[rev-vdW-DF2] reaction (Cp)* → cyclo[CCHCHCHCH]* + H* on Rh(111) precovered with 4.0 CO per nm², slab area 1.01 × 10⁻¹⁴ cm² per cell (remark: not checked against measurements): reaction energy at infinite separation of the adsorbed species = 0.82 eV
[optB88-vdW//rev-vdW-DF2] decomposition of adsorbed AlH(CH3)2Cl to adsorbed AlH(CH3)Cl and adsorbed CH3 on Al/Rh-terminated RhAl(110) (remark: this method puts whole depositions too far uphill; a bond is so stretched that an adsorbate may be little more than its pieces): reaction energy at infinite separation of the adsorbed species = -0.17 eV
[r2SCAN+rVV10] bare Mo(110), reaction MoO2Cl2 → MoOCl2* + O* at a full inhibitor layer of CF3COOH (bound by CF3COOH → C2OF3* + O* + ½ H2; 3.9 per nm²), 1.54 nm² cell (remark: not checked against measurements): adsorbed-product state energy with respect to the isolated reactants = -1.69 eV
[HSE06-D3(BJ)//r2SCAN+rVV10] a-SiO2 with a surface OH coverage of 4.1 per nm², reaction O-H* + Hf(MeCp)2Me2 → O-Hf(MeCp)2Me* + CH4 (Hf(MeCp)2Me2 = dimethylbis(methylcyclopentadienyl)hafnium), 1.45 nm² of surface per supercell (remark: not checked against measurements; one patch of a glass that a learned potential made; the slab has a lower form): adsorbed-product state energy with respect to the isolated reactants = -2.82 eV, reaction energy from the separated reactants to the separated products = -2.63 eV, energy of desorption of the volatile product = 0.19 eV
[rev-vdW-DF2] surface step NH3* + F* → NH2* + HF* on the (111) face of copper (remark: not checked against measurements): reaction energy at infinite separation of the adsorbed species = 0.78 eV
[ωB97M-V//r2SCAN+rVV10] fluorinated α-Al2O3(1-102), with 8.2 terminal F and 8.2 bridging F per nm², etch step *AlF3 + *O + HF(g) + HF(g) → *AlF3-F + *O-H + HF(g) (HF splitting its H-F bond over AlF3 and O, with a second HF as the proton's relay), 1.22 nm² cell (remark: not checked against measurements; the surface is metastable, as it has a lower form): reaction energy from the separated reactants to the separated products = -1.43 eV
[rev-vdW-DF2] I abstraction from SiIOCH(CH2N(CH3)2)(CH3)* by the Si-terminated NiSi2(111) surface to give SiOCH(CH2N(CH3)2)(CH3)* and I* (remark: not checked against measurements): reaction energy at infinite separation of the adsorbed species = -0.17 eV
[r2SCAN+rVV10//rev-vdW-DF2] hydrogen loss from the Cp ligand on Al/Sc-terminated Al3Sc(111) (C₅H₅* → cyclo[CCHCHCHCH]* + H*) (remark: not checked against measurements): reaction energy at infinite separation of the adsorbed species = 0.05 eV